When orthorhombic beryllium silicon nitride [No. 33] (face: (1 0 0)) is calculated with a search for surface states (r2SCAN), the calculated part of the gap that surface states fill is 2.97 eV, the calculated reach of filled surface states into the gap is 0.95 eV and the calculated reach of empty surface states into the gap is 2.02 eV. We ran r²SCAN on Na3AsSe3 [No. 198] and found that its volume is 25.2 Å³ per atom.